Relaxed structures from a DFT study of SiMe4 adsorbed on bare Pt(111)

They can include metastable forms and reference structures, such as a clean host or a free molecule. Learned potentials proposed many of the starting structures, and made any amorphous part.

A slab (C4H12Pt64Si), relaxed in r2SCAN+rVV10 with the first 32 atoms held:
81
Lattice="11.1024 0 0 -5.5512 9.615 0 0 0 28" pbc="T T F"
Pt 0 1.603 5
Pt 2.776 1.603 5
Pt 5.551 1.603 5
Pt 8.327 1.603 5
Pt -1.388 4.006 5
Pt 1.388 4.006 5
Pt 4.163 4.006 5
Pt 6.939 4.006 5
Pt -2.776 6.41 5
Pt 0 6.41 5
Pt 2.776 6.41 5
Pt 5.551 6.41 5
Pt -4.163 8.814 5
Pt -1.388 8.814 5
Pt 1.388 8.814 5
Pt 4.163 8.814 5
Pt 1.388 0.801 7.266
Pt 4.163 0.801 7.266
Pt 6.939 0.801 7.266
Pt 9.715 0.801 7.266
Pt 0 3.205 7.266
Pt 2.776 3.205 7.266
Pt 5.551 3.205 7.266
Pt 8.327 3.205 7.266
Pt -1.388 5.609 7.266
Pt 1.388 5.609 7.266
Pt 4.163 5.609 7.266
Pt 6.939 5.609 7.266
Pt -2.776 8.012 7.266
Pt 0 8.012 7.266
Pt 2.776 8.012 7.266
Pt 5.551 8.012 7.266
Pt 0.001 -0.001 9.508
Pt 5.551 -0.001 9.508
Pt 8.327 0.001 9.508
Pt 1.387 2.404 9.509
Pt 4.165 2.404 9.509
Pt 6.94 2.402 9.507
Pt 9.713 2.403 9.508
Pt -2.776 4.807 9.508
Pt 0 4.806 9.509
Pt 2.776 4.807 9.51
Pt 5.551 4.806 9.509
Pt -4.163 7.211 9.512
Pt -1.388 7.211 9.512
Pt 1.388 7.211 9.509
Pt 4.163 7.212 9.51
Pt -2.775 9.614 9.512
Pt -0.001 1.606 11.79
Pt 2.776 1.61 11.79
Pt 5.553 1.606 11.79
Pt 8.327 1.602 11.791
Pt -1.385 4.002 11.79
Pt 1.389 4.006 11.793
Pt 4.162 4.006 11.793
Pt 6.936 4.002 11.789
Pt -2.776 6.402 11.794
Pt 0.007 6.405 11.79
Pt 2.776 6.408 11.793
Pt 5.544 6.405 11.79
Pt -4.17 8.817 11.794
Pt -1.381 8.817 11.794
Pt 1.393 8.812 11.79
Pt 4.159 8.813 11.79
H -2.835 6.269 14.066
H -1.241 8.816 14.068
H -4.239 8.922 14.07
C -2.864 6.244 15.175
C -1.203 8.796 15.176
C -4.243 8.959 15.179
H -0.3 8.242 15.446
H 4.466 0.217 15.503
H 1.334 0.401 15.456
H -2.022 5.625 15.495
H 7.31 5.738 15.451
H 5.904 8.539 15.501
Si -2.769 7.999 15.82
C -2.766 7.996 17.693
H -1.91 7.441 18.084
H -3.673 7.531 18.087
H -2.713 9.012 18.088

A slab (C4H12Pt64Si), relaxed in r2SCAN+rVV10 with the first 32 atoms held:
81
Lattice="11.1024 0 0 -5.5512 9.615 0 0 0 28" pbc="T T F"
Pt 0 1.603 5
Pt 2.776 1.603 5
Pt 5.551 1.603 5
Pt 8.327 1.603 5
Pt -1.388 4.006 5
Pt 1.388 4.006 5
Pt 4.163 4.006 5
Pt 6.939 4.006 5
Pt -2.776 6.41 5
Pt 0 6.41 5
Pt 2.776 6.41 5
Pt 5.551 6.41 5
Pt -4.163 8.814 5
Pt -1.388 8.814 5
Pt 1.388 8.814 5
Pt 4.163 8.814 5
Pt 1.388 0.801 7.266
Pt 4.163 0.801 7.266
Pt 6.939 0.801 7.266
Pt 9.715 0.801 7.266
Pt 0 3.205 7.266
Pt 2.776 3.205 7.266
Pt 5.551 3.205 7.266
Pt 8.327 3.205 7.266
Pt -1.388 5.609 7.266
Pt 1.388 5.609 7.266
Pt 4.163 5.609 7.266
Pt 6.939 5.609 7.266
Pt -2.776 8.012 7.266
Pt 0 8.012 7.266
Pt 2.776 8.012 7.266
Pt 5.551 8.012 7.266
Pt 0.001 0 9.508
Pt 2.775 0 9.508
Pt 5.551 -0.001 9.509
Pt 8.326 -0.001 9.509
Pt -1.386 2.402 9.508
Pt 1.388 2.402 9.508
Pt 4.162 2.402 9.508
Pt 6.939 2.404 9.51
Pt -2.776 4.807 9.51
Pt 0 4.808 9.509
Pt 2.775 4.808 9.509
Pt 5.551 4.807 9.51
Pt -4.164 7.213 9.508
Pt -1.388 7.211 9.51
Pt 1.388 7.211 9.513
Pt 4.163 7.211 9.51
Pt 0 1.602 11.792
Pt 2.775 1.602 11.792
Pt 5.549 1.607 11.79
Pt 8.328 1.607 11.79
Pt -1.392 4.002 11.79
Pt 1.387 4 11.788
Pt 4.167 4.002 11.79
Pt 6.939 4.006 11.792
Pt -2.781 6.409 11.791
Pt -0.008 6.405 11.794
Pt 2.783 6.405 11.794
Pt 5.556 6.409 11.791
Pt -4.164 8.814 11.792
Pt -1.393 8.816 11.789
Pt 1.387 8.822 11.794
Pt 4.168 8.817 11.789
H -0.115 6.34 14.068
H 2.884 6.341 14.062
H 1.384 8.936 14.067
C -0.136 6.324 15.177
C 2.909 6.326 15.172
C 1.385 8.962 15.176
H -0.179 5.273 15.473
H 2.955 5.276 15.468
H -1.067 6.809 15.478
H 3.841 6.813 15.469
H 0.497 9.525 15.476
H 2.272 9.526 15.474
Si 1.387 7.203 15.819
C 1.391 7.202 17.692
H 1.392 6.182 18.084
H 0.508 7.71 18.087
H 2.273 7.712 18.084

A slab (C4H12Pt64Si), relaxed in r2SCAN+rVV10 with the first 32 atoms held:
81
Lattice="11.1024 0 0 -5.5512 9.615 0 0 0 28" pbc="T T F"
Pt 0 1.603 5
Pt 2.776 1.603 5
Pt 5.551 1.603 5
Pt 8.327 1.603 5
Pt -1.388 4.006 5
Pt 1.388 4.006 5
Pt 4.163 4.006 5
Pt 6.939 4.006 5
Pt -2.776 6.41 5
Pt 0 6.41 5
Pt 2.776 6.41 5
Pt 5.551 6.41 5
Pt -4.163 8.814 5
Pt -1.388 8.814 5
Pt 1.388 8.814 5
Pt 4.163 8.814 5
Pt 1.388 0.801 7.266
Pt 4.163 0.801 7.266
Pt 6.939 0.801 7.266
Pt 9.715 0.801 7.266
Pt 0 3.205 7.266
Pt 2.776 3.205 7.266
Pt 5.551 3.205 7.266
Pt 8.327 3.205 7.266
Pt -1.388 5.609 7.266
Pt 1.388 5.609 7.266
Pt 4.163 5.609 7.266
Pt 6.939 5.609 7.266
Pt -2.776 8.012 7.266
Pt 0 8.012 7.266
Pt 2.776 8.012 7.266
Pt 5.551 8.012 7.266
Pt 0 0.001 9.508
Pt 2.776 -0.001 9.508
Pt 8.327 -0.001 9.508
Pt -1.387 2.403 9.508
Pt 1.387 2.402 9.508
Pt 4.163 2.403 9.509
Pt 6.94 2.404 9.509
Pt -2.775 4.806 9.509
Pt 0 4.808 9.508
Pt 2.775 4.806 9.509
Pt 5.551 4.807 9.51
Pt -4.164 7.211 9.509
Pt -1.387 7.211 9.512
Pt 1.387 7.211 9.512
Pt 4.164 7.211 9.51
Pt 0 9.614 9.512
Pt 0 1.602 11.791
Pt 2.774 1.606 11.79
Pt 5.551 1.609 11.79
Pt 8.329 1.606 11.79
Pt -1.391 4.002 11.79
Pt 1.391 4.002 11.79
Pt 4.165 4.006 11.793
Pt 6.938 4.006 11.793
Pt -2.782 6.405 11.79
Pt 0 6.402 11.794
Pt 2.782 6.405 11.79
Pt 5.551 6.408 11.793
Pt -4.168 8.812 11.79
Pt -1.394 8.817 11.794
Pt 1.395 8.817 11.794
Pt 4.168 8.812 11.79
H 0.003 6.275 14.064
H -1.495 8.876 14.073
H 1.503 8.876 14.066
C 0.004 6.247 15.173
C -1.514 8.886 15.182
C 1.53 8.881 15.175
H 3.995 0.321 15.483
H 7.131 0.315 15.48
H -0.883 5.684 15.472
H 0.891 5.681 15.469
H -2.446 8.401 15.482
H 2.462 8.39 15.467
Si 0.008 8.004 15.82
C 0.013 7.999 17.693
H -0.869 7.489 18.087
H 0.896 7.488 18.083
H 0.015 9.017 18.089

A slab (C4H12Pt64Si), relaxed in rev-vdW-DF2 with the first 32 atoms held:
81
Lattice="11.1835 0 0 -5.5917 9.6852 0 0 0 28.2044" pbc="T T F"
Pt 0 1.615 5.037
Pt 2.796 1.615 5.037
Pt 5.591 1.615 5.037
Pt 8.388 1.615 5.037
Pt -1.398 4.035 5.037
Pt 1.398 4.035 5.037
Pt 4.193 4.035 5.037
Pt 6.99 4.035 5.037
Pt -2.796 6.457 5.037
Pt 0 6.457 5.037
Pt 2.796 6.457 5.037
Pt 5.592 6.457 5.037
Pt -4.193 8.878 5.037
Pt -1.398 8.878 5.037
Pt 1.398 8.878 5.037
Pt 4.193 8.878 5.037
Pt 1.398 0.807 7.319
Pt 4.193 0.807 7.319
Pt 6.99 0.807 7.319
Pt 9.786 0.807 7.319
Pt 0 3.228 7.319
Pt 2.796 3.228 7.319
Pt 5.592 3.228 7.319
Pt 8.388 3.228 7.319
Pt -1.398 5.65 7.319
Pt 1.398 5.65 7.319
Pt 4.193 5.65 7.319
Pt 6.99 5.65 7.319
Pt -2.796 8.07 7.319
Pt 0 8.07 7.319
Pt 2.796 8.07 7.319
Pt 5.592 8.07 7.319
Pt 0.001 0 9.577
Pt 2.795 0 9.578
Pt 5.592 -0.001 9.578
Pt 8.387 -0.001 9.578
Pt -1.396 2.42 9.577
Pt 1.398 2.42 9.577
Pt 4.192 2.42 9.577
Pt 6.99 2.421 9.579
Pt -2.796 4.842 9.579
Pt 0 4.843 9.578
Pt 2.796 4.843 9.578
Pt 5.592 4.842 9.579
Pt -4.194 7.265 9.577
Pt -1.397 7.263 9.578
Pt 1.398 7.264 9.583
Pt 4.193 7.263 9.579
Pt 0 1.614 11.875
Pt 2.796 1.614 11.875
Pt 5.59 1.618 11.873
Pt 8.389 1.618 11.873
Pt -1.401 4.032 11.873
Pt 1.398 4.03 11.871
Pt 4.197 4.032 11.873
Pt 6.99 4.035 11.875
Pt -2.8 6.456 11.873
Pt -0.007 6.452 11.878
Pt 2.802 6.452 11.879
Pt 5.596 6.455 11.873
Pt -4.194 8.878 11.875
Pt -1.402 8.88 11.871
Pt 1.398 8.885 11.879
Pt 4.198 8.88 11.871
H -0.115 6.387 14.213
H 2.907 6.388 14.213
H 1.396 9.003 14.218
C -0.134 6.373 15.329
C 2.926 6.373 15.329
C 1.395 9.023 15.334
H -0.177 5.315 15.632
H 2.969 5.316 15.632
H -1.071 6.862 15.637
H 3.863 6.863 15.637
H 0.502 9.588 15.642
H 2.288 9.588 15.643
Si 1.396 7.255 15.977
C 1.395 7.251 17.859
H 1.395 6.223 18.252
H 0.506 7.763 18.256
H 2.284 7.763 18.256

A slab (C4H12Pt64Si), relaxed in vdW-DF2 with the first 32 atoms held:
81
Lattice="11.6431 0 0 -5.8215 10.0832 0 0 0 29.3636" pbc="T T F"
Pt 0 1.681 5.243
Pt 2.911 1.681 5.243
Pt 5.821 1.681 5.243
Pt 8.732 1.681 5.243
Pt -1.456 4.201 5.243
Pt 1.456 4.201 5.243
Pt 4.366 4.201 5.243
Pt 7.277 4.201 5.243
Pt -2.911 6.722 5.243
Pt 0 6.722 5.243
Pt 2.911 6.722 5.243
Pt 5.821 6.722 5.243
Pt -4.366 9.243 5.243
Pt -1.456 9.243 5.243
Pt 1.456 9.243 5.243
Pt 4.366 9.243 5.243
Pt 1.456 0.84 7.62
Pt 4.366 0.84 7.62
Pt 7.277 0.84 7.62
Pt 10.188 0.84 7.62
Pt 0 3.361 7.62
Pt 2.911 3.361 7.62
Pt 5.821 3.361 7.62
Pt 8.732 3.361 7.62
Pt -1.456 5.882 7.62
Pt 1.456 5.882 7.62
Pt 4.366 5.882 7.62
Pt 7.277 5.882 7.62
Pt -2.911 8.402 7.62
Pt 0 8.402 7.62
Pt 2.911 8.402 7.62
Pt 5.821 8.402 7.62
Pt 0.002 0.001 9.971
Pt 2.909 0.001 9.971
Pt 5.82 0.001 9.969
Pt 8.734 0.001 9.969
Pt -1.454 2.52 9.97
Pt 1.455 2.519 9.971
Pt 4.365 2.52 9.97
Pt 7.277 2.521 9.971
Pt -2.911 5.042 9.971
Pt 0 5.04 9.969
Pt 2.911 5.04 9.969
Pt 5.822 5.042 9.971
Pt -4.366 7.564 9.97
Pt -1.457 7.563 9.969
Pt 1.455 7.563 9.969
Pt 4.368 7.563 9.969
Pt 0 1.681 12.373
Pt 2.91 1.681 12.373
Pt 5.82 1.685 12.371
Pt 8.734 1.685 12.371
Pt -1.458 4.198 12.371
Pt 1.455 4.197 12.369
Pt 4.369 4.198 12.371
Pt 7.277 4.202 12.373
Pt -2.915 6.722 12.371
Pt -0.008 6.718 12.36
Pt 2.918 6.718 12.36
Pt 5.826 6.722 12.371
Pt -4.366 9.244 12.374
Pt -1.459 9.246 12.369
Pt 4.37 9.246 12.369
Pt 1.456 9.252 12.36
H -0.093 6.674 14.966
H 3.004 6.666 14.967
H 1.461 9.354 14.966
C -0.09 6.677 16.066
C 3 6.668 16.067
C 1.462 9.349 16.066
H -0.132 5.634 16.392
H 3.035 5.624 16.392
H -1.013 7.17 16.389
H 3.924 7.155 16.392
H 0.58 9.907 16.392
H 2.35 9.901 16.389
Si 1.457 7.565 16.71
C 1.456 7.566 18.606
H 1.451 6.546 19.002
H 0.575 8.08 19.001
H 2.341 8.072 19.002
